First-principles data

CaAg₆In₆ [Immm] was studied in r2SCAN, where its mean Bader basin volume (Ca) equals 15.5 Å³, its mean Bader basin volume (Ag) equals 20.1 Å³ and its mean Bader basin volume (In) equals 23.0 Å³. Within r2SCAN+rVV10, CaIn₅Bi₂ [Pbam] is found to have a resistivity times mean free path along worst axis of 31.2 ×10⁻¹⁶ Ω m².